Formula  Space group  System  Method  Remark  Result
wurtzite AlN  P6_3mc  substitutional germanium impurity at the nitrogen site, q = +1, S = 1, approx. Cs point group  PBEsol on HSE06 geometries  -  N↑ − N↓ summed over all Al atoms 0.47 electrons; N↑ − N↓ summed over all Ge atoms 0.86 electrons; N↑ − N↓ summed over all N atoms 0.67 electrons
alpha-Al2O3  R-3c  aluminum monovacancy, Q = +1, S = 1, ~C1  DD-PBE0 on HSE06 geometries  the state is in doubt  N↑ − N↓ summed over all Al atoms -0.03 electrons; N↑ − N↓ summed over all O atoms 2.03 electrons